Simulation summary

Task: estimate the PBE result for the (110) surface of CSi4 (C2/m) (4.8 Å film).
Answer: surface energy 0.92 J/m²

Task: estimate the PET-OMat-S (machine-learned potential) result for a (11-20)-oriented GaAlPSb surface (R3m) (4.1 Å film).
Answer: surface energy 0.40 J/m²

Q: What does PW91 give for the (111) face of Au3Cd intermetallic (Pm-3m) (7.3 Å film) (remark: doubtful: it includes the strain energy of another functional's geometry)?
A: The surface energy is 0.60 J/m².

Task: estimate the PBE result for the (110) face of CrAu4 intermetallic (I4/m) (4.6 Å film).
Answer: surface energy 0.94 J/m²

Task: estimate the AM05 result for the (001) surface of tetragonal WSi2 (I4/mmm) (3.9 Å film) (remark: doubtful: it includes the strain energy of another functional's geometry).
Answer: surface energy 2.86 J/m²

Q: What does rSCAN give for the (010) surface of SnGeSb2Se2Te3 (Cm) (11.8 Å film) (remark: doubtful: it includes the strain energy of another functional's geometry)?
A: The surface energy is 0.11 J/m².

Q: What does SevenNet-l3i5+D3(BJ) (machine-learned potential) give for a (11-20)-oriented RbSbF6 surface (R-3) (3.9 Å film)?
A: The surface energy is 0.20 J/m².

Task: estimate the r2SCAN+D3(BJ) result for the (100) surface of CuBiSCl2 (Cmcm) (8.0 Å film) (remark: doubtful: it includes the strain energy of another functional's geometry).
Answer: surface energy 0.44 J/m²